DFT results

| crystal | space group | case | theory | remark | result |
|---|---|---|---|---|---|
| AlInMg | P4/nmm | - | r²SCAN+SOC | doubtful | D(E) averaged from about 0.4 eV below to about 0.4 eV above EF 0.439 states/eV per atom |
| PbSe2 | I4/mcm | N(Se), 1 out of 16 | r2SCAN | - | ΔE_sub 3.1 eV |
| Cu4NiCo7 | P3m1 | Pd(Co) (site 4 of 7), 14.3% Pd substitution | r²SCAN+SOC | doubtful: the run may have ended in a false, metastable or unconverged electronic or spin state | total spin moment per cell 10.55 μ_B |
| scheelite-type CaMoO4 | I41/a | N substituting for O, 12.5% N | mBJ | - | total spin moment per cell 1 μ_B; largest local spin magnetic moment μ_spin 0.578 μ_B |